| Compound | Space group | Functional | Maximum sphere-projected spin moment [μ_B] | Energy change from the most favourable altermagnetic order to the most favourable competing order [meV per magnetic atom] |
|---|---|---|---|---|
| BaGdAuSe2S | Cmcm | r2SCAN+rVV10 | 6.97 | -0.2 |